When monoclinic InHgCs<sub>3</sub>TeS<sub>3</sub>(301) (space group P2<sub>1</sub>/c, #14) is calculated with DFT (r2SCAN), the surface energy per unit area is 0.18 J m⁻².
We ran hybrid DFT (HSE06) on tetragonal PdZn<sub>2</sub>O<sub>3</sub> (space group P4<sub>2</sub>/mmc, #131) and found that its total magnetic moment per atom is 0.00 μB per atom.
When tetragonal ZnCuAgSiSe<sub>4</sub>(312) (space group I-4, #82) is calculated with DFT (r2SCAN), the surface energy per unit area is 0.46 J m⁻².
As measured, MnS (Fm-3m) has a density of 3.99 g/cm³ (α, pycnometry) and a cohesive energy of 182.6 kcal/mol (NaCl type). We ran DFT (r2SCAN) on alpha-MnS and found that its density is 4.19 g cm⁻³, its E<sub>compound</sub> − E<sub>competing</sub> phases is 45 meV/atom and its atomization energy per atom is 4.17 eV/atom.
When trigonal Lu<sub>3</sub>C (space group P-3m1, #164) is calculated with DFT (LDA), the formation energy is -0.26 eV/atom.
We ran DFT (r2SCAN) on trigonal AlSi<sub>2</sub>S(0001) (space group P-3m1, #164) and found that its ionization energy is 4.69 eV.
We ran r2SCAN+rVV10 on the (001) surface of Pt2Sn (space group P4/mmm) and found that its surface energy per unit area is 0.28 J m⁻².
When rhombohedral Pt<sub>9</sub>Ni<sub>10</sub>H<sub>2</sub> (space group R-3m, #166) is calculated with DFT (r2SCAN), the atomic volume is 12.1 Å³ per atom.